optB88-vdW//rev-vdW-DF2 gives cleavage of hydrogen from surface-bound Si₂H₆, with SiH₃SiH₂ and H both staying adsorbed, on tetragonal WSi₂(112) terminated by silicon (remark: the same calculation in rev-vdW-DF2 missed its lab check) an Ea from the adsorbed reactant of 0.38 eV and an apparent activation energy relative to the gas-phase reactant of -0.09 eV.
DFT (LDA) predicts that rutile TiO2 with 2 Sc for Ti and 1 Mo for Ti in 8 formula units (lowest arrangement found, stress-free, space group Imm2, the ideal rutile cell's axes a ≤ b, single domain at 0 K and fixed strain) (remark: the same calculation in r2SCAN+rVV10 missed its lab check; the cell is polar, so this may be a frozen ferroelectric's response; undoped rutile TiO2 comes out much too soft) has a minimum eigenvalue of the total (electronic + ionic) dielectric tensor of 23.5, an intermediate principal static dielectric constant of 56.0 and a largest principal static dielectric constant of 81.7.
CCSD(T)//ωB97X-D3(BJ) predicts that the gas-phase dissociative electron attachment e⁻ + GaEt2 → GaEt + C2H5⁻ (remark: not checked against measurements) has a thermochemical threshold at 0 K of 1.45 eV.
r²SCAN-D4//ωB97X-D3(BJ) predicts that gaseous GeH2FCl (name: chlorofluorogermane) (remark: not checked against measurements) has an IP_ad of 11.38 eV, an electron affinity E(optimized neutral) − E(optimized anion) of 0.75 eV and a vertical detachment energy of the anion of 2.86 eV.
rev-vdW-DF2 gives SiI2 adsorbed on Ni-terminated δ-Ni2Si(100) (axes b < a < c) (remark: this method missed its lab check on binding energies; a bond is so stretched that an adsorbate may be little more than its pieces) a harmonic Gibbs free energy of adsorption at 10 Pa and 200 °C of -2.29 eV, a harmonic Gibbs free energy of adsorption at 10 Pa and 300 °C of -2.02 eV and a harmonic Gibbs free energy of adsorption at 10 Pa and 400 °C of -1.75 eV.
HSE06 + Boltzmann transport with a constant mean free path predicts that YPtSn (Pnma, #62) (r2SCAN-optimized geometry with lattice parameters b < a < c) (remark: not checked against measurements) has an orbital magnetoresistance with the field perpendicular to the current (three-axis average, field × mean free path = 100 T nm) of 2.4 %, an orbital magnetoresistance with the field perpendicular to the current (three-axis average, field × mean free path = 1000 T nm) of 51 %, a longitudinal orbital MR (three-axis average, field × mean free path = 100 T nm) of 1.5 % and a longitudinal orbital MR (three-axis average, field × mean free path = 1000 T nm) of 28 %.
RPBE on r²SCAN+rVV10 geometries predicts that single Zn atom on free-standing monolayer 1H-MoS₂ with one S of the top layer substituted by O (remark: not checked against measurements) has a top-to-bottom penetration barrier (Eb) from the as-landed adsorbed state of 5.83 eV and a penetration barrier from below, relative to the landing site of 5.90 eV.
DFT-r2SCAN gives an O atom (neighbours Ga at 1.87 Å (which has 4 O), In at 2.13 Å (4 O), In at 2.28 Å (6 O), In at 2.40 Å (6 O); H at 2.15 Å; 2.15 Å from the defect) at an O vacancy holding one H (charge -1; as H on metal; the missing O was bonded to 2 In and 2 Ga; nearest metals In at 1.5 Å, Zn at 1.7 Å, In at 2.3 Å, Ga at 2.8 Å and Ga at 3.7 Å) in amorphous indium gallium zinc oxide with an atomic ratio of In:Ga:Zn = 4:2:3 (remark: not checked against measurements; a learned potential made the glass; metals trap two of the electrons, and in HSE06 such forms are almost never as stable as charge +1; without the cell's charged background, about 0.2 eV higher per unit of positive charge; with the core hole its sign may differ) a ΔEB(O 1s, initial state) with respect to the pristine-film O average of -0.04 eV and an initial-state O 1s core-level binding energy shift relative to the same atom in the defect-free structure of -0.41 eV.